| crystal | symmetry | system | theory | remark | result |
|---|---|---|---|---|---|
| scandium aluminum indium nitride (Sc4AlInN6) | #6 | - | DFT-PBEsol | - | formation energy -1.49 eV per atom |
| Cd2Zn2Te3Se | #160 | - | DFT-r2SCAN | doubtful: it includes the strain energy of another functional's geometry | energy of mixing from CdZnTe2 and CdZnSe2 in the R3m structure 35.80 meV/atom |
| Ga4Te3Se | #164 | Bi_Te defect (site 3 of 3), 1 of 18 replaced | MACE-MPA-0+D3(BJ) (machine-learned potential) | - | substitution energy 1.05 eV |
| Ge3Si13 | #8 | In_Si defect (site 6 of 13), 1 of 26 replaced | DFT-PBE | - | lattice constant a 25.79 Å; lattice constant b 3.913 Å; lattice constant c 6.808 Å; mean distance from the doped site to its 4 nearest neighbours 2.554 Å; change in volume per atom 1.888 % |